formula  system  method  remark  result
O interstitial in low-density amorphous InGaZnO<sub>4</sub> (4.75 g/cm³)  at a site where it rests at charge 0 as a peroxide ion, with O bonded to Ga at 1.90 Å, In at 2.28 Å, and O bonded to Zn at 2.15 Å, In at 2.25 Å, In at 2.26 Å, Fermi level at the conduction band minimum, against ½O2  r2SCAN  a learned potential made the glass; not checked against measurements, and a related check on crystals missed; a single hole may be bound too weakly; one site in one model  formation energy (charge -1) -0.09 eV
N adatom on Mo(110) precovered with 5.3 CN per nm²  slab cell with a surface area of 1.12 nm²  rev-vdW-DF2  this method missed its lab check on clean surfaces; the layer rearranges into a higher form than its reference, and a lower one may exist  formation energy (against NH3(g) and H2(g)) -0.54 eV; change in adsorption energy from the clean surface (positive if weaker) 0.40 eV
Ni(cyclo[CCHCHCHCH])(NO) adsorbed on Ni-terminated δ-Ni2Si(100) (axes b < a < c)  -  r2SCAN+rVV10//rev-vdW-DF2  the same calculation in rev-vdW-DF2 missed its lab check  formation energy (against Ni(s), CH4(g), NH3(g), H2O(g) and H2(g)) 8.36 eV
an O vacancy holding one H in amorphous In2O3  mean over sites, Fermi level at the conduction band minimum, against ½O2 and ½H2  HISS  a learned potential made the glass; not checked against measurements; only 7 of 21 sites gave a value; some of its traps are shallow in r2SCAN, and may ionise in a larger cell  formation energy (charge -1) 4.80 eV